a-Si3N4 (4.3 F nm⁻², 4.3 NH nm⁻²), etch step (*N)3SiF + FNO(g) → (*N)2SiF2 + *N(NO) (FNO breaking the Si-N back bond), cleavage of the 1.77 Å bond of the Si initially coordinated by F at 1.58 Å and N at 1.73, 1.77 and 1.80 Å, cell area 1.16 nm²
functional: r2SCAN+rVV10
remark: one patch of a glass that a learned potential made; one site of one small amorphous model; the surface is metastable, as it has a lower form
highest occupied level of the slab relative to the vacuum level before reaction: -6.24 eV
lowest unoccupied level of the slab relative to the vacuum level before reaction: -2.20 eV

(101) surface of α-cristobalite SiO2 with 4.9 Q³ silanols per nm², reaction O-WCl5* + H2O → O-WCl4(OH)* + HCl (co-reactant's ligand exchange; following O-H* + WCl6 → O-WCl5* + HCl; the grafted W is bonded to one O of the surface), 1.63 nm² surface cell
functional: r2SCAN+rVV10
highest occupied level of the slab relative to the vacuum level before the reaction: -8.19 eV
slab LUMO energy relative to vacuum before the reaction step: -6.00 eV
vacuum-aligned highest occupied eigenvalue of the slab in the final state without any gas-phase product: -7.92 eV
E_LUMO of the reacted slab vs. vacuum (any gas-phase product removed): -5.31 eV

hydroxylated m-HfO2(-111) (2.3 terminal OH nm⁻², 2.3 bridging OH nm⁻²), reaction O-H* + O-ZrCl3* → (O)2ZrCl2* + HCl (later ligand exchange; following O-H* + ZrCl4 → O-ZrCl3* + HCl; the grafted Zr is bonded to two O and one OH of the surface), 1.31 nm² surface cell
functional: r2SCAN+rVV10
vacuum-aligned highest occupied eigenvalue of the slab in the final state without any gas-phase product: -7.83 eV
E_LUMO of the reacted slab vs. vacuum (any gas-phase product removed): -3.56 eV
post-step minus pre-step surface dipole moment per cell (outward positive, any released gas excluded): -0.03 e Å

hydroxylated α-Al2O3(0001), with 15.3 bridging OH per nm², reaction O-H* + O-Al(OH)2* → (O)2Al(OH)* + H2O (condensation; following O-H* + AlMe3 → O-AlMe2* + CH4 and then O-AlMe2* + H2O → O-AlMe(OH)* + CH4 and then O-AlMe(OH)* + H2O → O-Al(OH)2* + CH4; the grafted Al is bonded to one O and one OH of the surface), 1.37 nm² cell
functional: r2SCAN+rVV10
vacuum-aligned highest occupied eigenvalue of the slab in the final state without any gas-phase product: -5.91 eV
E_LUMO of the reacted slab vs. vacuum (any gas-phase product removed): -0.83 eV
post-step minus pre-step surface dipole moment per cell (outward positive, any released gas excluded): -0.17 e Å

germanium (100) surface in the 2×1 reconstruction with one hydrogen atom at each end of every dimer, etch step (*Ge)2(*GeH)Ge(CH3) + HF(g) → (*Ge)2GeF(CH3) + *GeH2 (HF breaking the Ge-Ge dimer bond), 1.28 nm² supercell
functional: r2SCAN+rVV10
remark: its k-points omit Γ, so the gap may be too wide
highest occupied level of the slab relative to the vacuum level before reaction: -4.78 eV
lowest unoccupied level of the slab relative to the vacuum level before reaction: -3.39 eV

(10-10)-oriented AlN functionalized with a single NH2 at every surface Al site and a single H at every surface N site, reaction N-H* + Ti(NMe2)4 → N-Ti(NMe2)3* + HNMe2 (first ligand exchange), 0.93 nm² surface cell
functional: r2SCAN+rVV10
highest occupied level of the slab relative to the vacuum level before the reaction: -5.28 eV
slab LUMO energy relative to vacuum before the reaction step: -1.14 eV

H-covered Si(110) with one adatom bound to each topmost Si, etch step (*Si)(*SiH)SiBr2 + HBr(g) → (*Si)SiBr3 + *SiH2 (HBr breaking the Si-Si chain bond; once the site has reacted with 1 HBr), 1.25 nm² supercell
functional: r2SCAN+rVV10
remark: its k-points omit Γ, so the gap may be too wide
highest occupied level of the slab relative to the vacuum level before reaction: -5.57 eV
lowest unoccupied level of the slab relative to the vacuum level before reaction: -3.58 eV

Si0.5Ge0.5(100)-2×1 with one Cl saturating the dangling bond of each dimer atom, etch step (*Si)2SiCl2 + HCl(g) → (*Si)SiCl3 + *SiH (HCl breaking the Si-Si back bond; once the site has reacted with 1 HCl), Si site with initial bond lengths Si–Cl 2.06 and 2.07 Å, Si–Si 2.36 and 2.38 Å, cleavage of the 2.38 Å bond, 1.22 nm² surface cell
functional: r2SCAN+rVV10
remark: includes the strain of a crowded layer; its k-points omit Γ, so the gap may be too wide; one random arrangement of the alloy
highest occupied level of the slab relative to the vacuum level before reaction: -6.30 eV
lowest unoccupied level of the slab relative to the vacuum level before reaction: -4.77 eV

clean AlAs(001) with a c(4×4)β surface reconstruction, reaction Si2H6(g) → SiH3* + SiH3* (dissociative adsorption) at the two atoms of one dimer (bare As and bare As), dimer at the middle position of its block, surface cell of 1.28 nm²
functional: r2SCAN+rVV10
remark: its k-points omit Γ, so the gap may be too wide
highest occupied level of the slab relative to the vacuum level before the reaction: -5.33 eV
slab LUMO energy relative to vacuum before the reaction step: -4.15 eV

β-Ga2O3(010) covered by 5.8 terminal OH and 5.8 bridging OH groups per nm², etch step *Ga + *OH + HF(g) + H2O(g) → *Ga-F + H2O(g) + H2O(g) (HF turning OH into H2O, with H2O as the proton's relay), 1.37 nm² supercell
functional: r2SCAN+rVV10
highest occupied level of the slab relative to the vacuum level before reaction: -6.92 eV
lowest unoccupied level of the slab relative to the vacuum level before reaction: -3.52 eV
vacuum-aligned highest occupied level of the product slab, free of gaseous products: -7.18 eV
E_LUMO − E_vac of the slab (after the step, any gaseous product desorbed): -3.88 eV

amorphous Si2N2O surface with 1.7 NH2/nm², 3.4 OH/nm² and 3.4 NH/nm², etch step (*O)Si(OH)3 + H2O(g) → *OH + Si(OH)4(g) (H2O breaking the last Si-O back bond; once the site has reacted with 2 H2O), initial coordination shell of the reacting Si: 4 O at 1.62, 1.62, 1.63 and 1.63 Å, scissile bond 1.62 Å, supercell area 1.18 nm²
functional: r2SCAN+rVV10
remark: its edge-sharing tetrahedra may be unusually reactive; one patch of a glass that a learned potential made; one site of one small amorphous model; the surface is metastable, as it has a lower form
vacuum-aligned highest occupied level of the product slab, free of gaseous products: -6.07 eV
E_LUMO − E_vac of the slab (after the step, any gaseous product desorbed): -1.59 eV
post-reaction outward dipole of the simulation cell minus that of the pre-reaction surface (any gas-phase product excluded): -0.14 e Å

Al0.5Ga0.5N(0001) surface, elsewhere covered by H, reaction NH3(g) + CH3* → NH2* + CH4(g) (exchange with a surface group; the molecule's H atom bonds to the surface group's C atom, and the rest of the molecule stays on the surface) at a surface Ga atom, H on three top atoms in four, a neighbouring Ga bears H, 1.02 nm² cell
functional: r2SCAN+rVV10
remark: its k-points omit Γ, so the gap may be too wide; one random arrangement of the alloy
highest occupied level of the slab relative to the vacuum level before the reaction: -7.53 eV
slab LUMO energy relative to vacuum before the reaction step: -3.95 eV
vacuum-aligned highest occupied eigenvalue of the slab in the final state without any gas-phase product: -7.18 eV
E_LUMO of the reacted slab vs. vacuum (any gas-phase product removed): -3.55 eV

amorphous InGaZnO4 with 6.9 OH per nm², reaction O-H* + GaMe3 → O-GaMe2* + CH4 (first ligand exchange), 1.16 nm² cell
functional: r2SCAN+rVV10
remark: one patch of a glass that a learned potential made
highest occupied level of the slab relative to the vacuum level before the reaction: -5.86 eV
slab LUMO energy relative to vacuum before the reaction step: -3.99 eV
μz(TS) − μz(initial surface) per cell with z pointing out of the surface: -0.02 e Å

4H-SiC(0001), with one OH on each top Si atom, reaction O-H* + InMe3 → O-InMe2* + CH4 (first ligand exchange), 0.98 nm² cell
functional: r2SCAN+rVV10
remark: on the hexagonally stacked one of this polytype's two terraces
vacuum-aligned highest occupied eigenvalue of the slab in the final state without any gas-phase product: -5.82 eV
E_LUMO of the reacted slab vs. vacuum (any gas-phase product removed): -3.05 eV
post-step minus pre-step surface dipole moment per cell (outward positive, any released gas excluded): -0.02 e Å